Computed values

crystal, space group, case, functional, formation energy E_f [eV]
TaW, "P-1, #2", "neutral nitrogen interstitial defect (N_{i}), 32-atom cell, W-rich", PET-MAD-S 1.6 (machine-learned potential), -2.01